Simulation summary

α-cristobalite SiO2(101) surface with 4.9 single silanol groups/nm², reaction O-AlMe2* + H2O2 → O-AlMe(OOH)* + CH4 (co-reactant's ligand exchange; following O-H* + AlMe3 → O-AlMe2* + CH4; the grafted Al is bonded to one O and one OH of the surface), simulation box cross-sectional area: 1.63 nm2; transition-state theory on HSE06-D3(BJ)//r2SCAN+rVV10 with a ωB97M-V cluster correction (remark: r2SCAN+rVV10 missed its lab check on barriers); log10 of the rate constant of crossing the barrier in s⁻¹ (from the adsorbed state, 300 °C): 4.8; log10 of the rate constant of crossing the barrier in s⁻¹ (from the adsorbed state, 400 °C): 5.9
Si(100)(2×1)-H, one H atop each dimer atom, etch step (*Si)2(*SiH)SiH + H2O(g) + H2O(g) → (*Si)2SiH(OH) + *SiH2 + H2O(g) (H2O breaking the Si-Si dimer bond, with a second H2O as the proton's relay), periodic surface cell, 1.18 nm² in area; transition-state theory on ωB97M-V//r2SCAN+rVV10 (remark: r2SCAN+rVV10 missed its lab check on barriers); log10 of the rate constant of crossing the barrier in s⁻¹ (from the adsorbed state, 25 °C): -11.9; log10 of the rate constant of crossing the barrier in s⁻¹ (from the adsorbed state, 250 °C): -2.3
β-Si3N4(0001) surface with 6.0 NH2/nm² and 6.0 NH/nm², reaction N-H* + Al(OiPr)3 → N-Al(OiPr)2* + iPrOH (first ligand exchange), simulation box cross-sectional area: 1.50 nm2; transition-state theory on RPBE//r2SCAN+rVV10 (remark: r2SCAN+rVV10 missed its lab check on barriers); log10 of the rate constant of crossing the barrier in s⁻¹ (from the adsorbed state, 100 °C): -1.3; log10 of the rate constant of crossing the barrier in s⁻¹ (from the adsorbed state, 200 °C): 1.8; log10 of the rate constant of crossing the barrier in s⁻¹ (from the adsorbed state, 300 °C): 3.7; log10 of the rate constant of crossing the barrier in s⁻¹ (from the adsorbed state, 400 °C): 5.2
monoclinic HfO2(-111) with hydroxyl coverages of 2.3 OH/nm² (terminal) and 2.3 OH/nm² (bridging), reaction O-H* + Mn(EtCp)2 → O-Mn(EtCp)* + EtCpH (first ligand exchange), slab model with a 1.31 nm² lateral cell; transition-state theory on rev-vdW-DF2//r2SCAN+rVV10 (remark: r2SCAN+rVV10 missed its lab check on barriers; a lower path may exist; crowded by its periodic images); log10 of the rate constant of crossing the barrier in s⁻¹ (from the adsorbed state, 100 °C): 8.3; log10 of the rate constant of crossing the barrier in s⁻¹ (from the adsorbed state, 200 °C): 9.3; log10 of the rate constant of crossing the barrier in s⁻¹ (from the adsorbed state, 300 °C): 10.0; log10 of the rate constant of crossing the barrier in s⁻¹ (from the adsorbed state, 400 °C): 10.5
hydroxylated (001) surface of anatase TiO2, bearing 4.7 terminal OH groups per square nanometre, reaction O-Ti(OEt)3* + H2O → O-Ti(OH)(OEt)2* + EtOH (co-reactant's ligand exchange; following O-H* + Ti(OEt)4 → O-Ti(OEt)3* + EtOH; the grafted Ti is bonded to one O and one OH of the surface), slab model with a 1.28 nm² lateral cell; transition-state theory on rev-vdW-DF2//r2SCAN+rVV10 (remark: r2SCAN+rVV10 missed its lab check on barriers; the products lie above the transition state); log10 of the rate constant of crossing the barrier in s⁻¹ (from the adsorbed state, 300 °C): 8.9; log10 of the rate constant of crossing the barrier in s⁻¹ (from the adsorbed state, 400 °C): 9.6
Si0.5Ge0.5(100) surface with OH on the Si atom and H on the Ge atom of every dimer, on alternating sides of the dimer row, etch step (*GeH)(*Si)2Si(OH) + H2O(g) + H2O(g) → (*Si)2Si(OH)2 + *GeH2 + H2O(g) (H2O breaking the Si-Ge dimer bond, with a second H2O as the proton's relay), reacting Si initially bonded to O (1.66 Å), Si (2.35 Å), Si (2.36 Å) and Ge (2.47 Å), breaking the 2.47 Å bond, cell area 1.22 nm²; transition-state theory on r2SCAN+rVV10 (remark: this method missed its lab check on barriers; one random arrangement of the alloy); log10 of the rate constant of crossing the barrier in s⁻¹ (from the adsorbed state, 25 °C): -6.5; log10 of the rate constant of crossing the barrier in s⁻¹ (from the adsorbed state, 250 °C): 1.0; log10 of the rate constant of crossing the barrier in s⁻¹ (from the adsorbed state, 600 °C): 4.8
mono-Br-terminated Ge(111), one Br per top-layer Ge, etch step (*Ge)3GeBr + H2O(g) + H2O(g) → (*Ge)3Ge(OH) + HBr(g) + H2O(g) (H2O replacing Br, with a second H2O as the proton's relay), periodic surface cell, 1.25 nm² in area; transition-state theory on HSE06-D3(BJ)//r2SCAN+rVV10 (remark: r2SCAN+rVV10 missed its lab check on barriers; a higher saddle may lie on the way); log10 of the rate constant of crossing the barrier in s⁻¹ (from the adsorbed state, 25 °C): -13.9; log10 of the rate constant of crossing the barrier in s⁻¹ (from the adsorbed state, 250 °C): -4.5; log10 of the rate constant of crossing the barrier in s⁻¹ (from the adsorbed state, 600 °C): 0.4